an Rh atom dissolved interstitially in amorphous GeS2 (q = 0, average of the lowest-energy sites of the cells) was studied in r²SCAN (remark: this method missed its lab check; a learned potential made the glass; the guest binds to a flaw of the glass in some cells), where its distance between Rh and the closest atom equals 2.32 angstrom. Within r²SCAN, an interstitial Rh atom in a-SiO2 with an OH:Si ratio of 1:6 (q = +3, average of the lowest-energy sites of the cells) (remark: this method missed its lab check; the glass is a bond-switching model) is found to have a distance between Rh and the closest atom of 1.91 angstrom. an Rh atom dissolved interstitially in amorphous Zr2Al2O7 (q = 0, average of the lowest-energy sites of the cells) was studied in r²SCAN (remark: this method missed its lab check; a learned potential made the glass), where its distance between Rh and the closest atom equals 2.11 angstrom. Rh_Mo at a ⟨100⟩-type edge dislocation in molybdenum [#229] (dislocation with b = ⟨100⟩ lying along ⟨011⟩ in the (011) slip plane, defect–image distance 8.9 Å along the line) was studied in PBEsol, where its distance between Rh and its closest neighboring atom at the core equals 2.55 angstrom, its Loewdin partial charge of the rhodium atom at the dislocation core equals 0.16 e, its distance of the lowest-energy site from the dislocation core centre equals 1.7 angstrom and its excess Voronoi volume of the lowest-energy site, evaluated in the undecorated dislocation core equals -6.2 %.